Calculated properties

When H2O adsorbed on a full inhibitor layer of aniline (bound by aniline + OH* → C6H6N* + H2O; 3.6 per nm²) on wurtzite CoO(0001) with 5.7 bridging OH per nm² (a model of cobalt's native oxide) (1.40 nm² cell) is calculated with r2SCAN+rVV10 (remark: includes a rearrangement of the surface), the minimum interatomic distance between O of the adsorbed molecule and Co of the substrate surface is 2.01 angstrom, the minimum interatomic distance between H of the adsorbed molecule and O of the substrate surface is 1.64 angstrom, the minimum interatomic distance between H of the adsorbed molecule and N of the substrate surface is 1.80 angstrom, the relative lengthening of the molecule's most elongated O-H bond upon adsorption is 4 % and the net Bader charge on the adsorbed molecule is 0.00 e.
We ran r2SCAN on a freestanding (110) thin film (t = 3.06 nm) of Au (No. 225) (21 monolayers, 300 K, transport along [1-10], projected onto atomic spheres) and found that its G_surf/G_total (ballistic, surface states having over 75% of their weight within 5 Å of the surface) is 0.0 %.
When the reaction Ru(tmm)(CO)3 → Ru(tmm)(CO)2* + CO* (Ru(tmm)(CO)3 = tricarbonyl(trimethylenemethane)ruthenium) at a full inhibitor layer of pentanenitrile (bound by BuCN → C5H8N* + ½ H2; 2.5 per nm²), less one molecule per cell, on Ru(0001) (clean surface) (surface cell area 1.57 nm², p = 10 Pa) is calculated with transition-state theory on rev-vdW-DF2//r2SCAN+rVV10 (remark: not checked against measurements; a higher saddle may lie on the way; an unconfirmed saddle; the inhibitors move aside, over an unknown barrier; with estimated vibrations), the log10[k(250 °C)/s⁻¹] for the adsorbed precursor state reacting is 10.5.
When an O atom (bonded to 3 Ga; to 1 In and 3 Ga without the defect; 3.28 Å from the defect) at an O vacancy holding one H (charge -1; as H on metal; the missing O was bonded to 3 Ga; nearest metals Ga at 1.5 Å, Ga at 1.6 Å, Ga at 2.1 Å, Ga at 2.7 Å and Ga at 3.4 Å) in amorphous In-Ga-Zn oxide (In:Ga:Zn = 1:4:1) is calculated with r2SCAN (remark: not checked against measurements; a learned potential made the glass; metals trap two of the electrons, and in HSE06 such forms are almost never as stable as charge +1; without the cell's charged background, about 0.2 eV higher per unit of positive charge; with the core hole its sign may differ), the O 1s XPS binding energy shift (initial-state approximation) referenced to the mean of all O sites in the defect-free film is -0.04 eV and the ΔEB(O 1s, initial state) with respect to the same site in the defect-free cell is -0.15 eV.
When the gas-phase reaction PbO2⁻ → PbO + O⁻ is calculated with ωB97M-V//ωB97X-D3(BJ) (remark: not checked against measurements), the ΔE of dissociation at 0 K is 2.49 eV.
When the reaction BH* → B* + H* on Cu(111) is calculated with rev-vdW-DF2 (remark: this method missed its lab check), the transition-state energy relative to the adsorbed reactant is 1.33 eV.
When one Ar atom in organosilicate glass (SiCOH) with 25% of its bridges as Si-CH2-Si (Si32C16O48H32 model) (at the bottleneck window of one cell, a ring made up of 8 Si, 3 C and 5 O, centered 1.76 Å from the nearest atom of the guest-free glass, shortest contact r(Ar···H) = 2.32 Å) is calculated with r2SCAN+rVV10 (remark: the glass is a bond-switching model), the site-to-site jump distance across the barrier is 8.7 angstrom, the maximum net host-atom displacement Δr_max for the jump is 0.4 angstrom, the single-hop migration barrier from the shallower site (coarser settings) is 0.75 eV and the single-hop migration barrier from the deeper site (coarser settings) is 0.76 eV.
We ran HSE06 on a vacant phosphorus site (VP) in zinc-blende GaP (energetically preferred configuration in each charge state) (remark: not checked against measurements) and found that its lowest diagonal component of the elastic dipole tensor in its principal axes, for charge state +1 and a Fermi level at the valence band edge (positive if it swells the crystal) is -7.6 eV, its middle eigenvalue of the elastic dipole tensor, charge state +1, EF at the valence band maximum (positive for lattice expansion) is -1.9 eV and its highest elastic dipole principal value for the defect with charge +1, Fermi level at the top of the valence band (expansion positive) is -0.2 eV.